First-principles data

According to r2SCAN, NaMg2Hf2Ta11 (P4/mmm) has a net magnetization of 0.00 μB per atom. At the r2SCAN+rVV10 level, CaMgTeSe (R3m) shows a net magnetization of 0.00 μB per atom.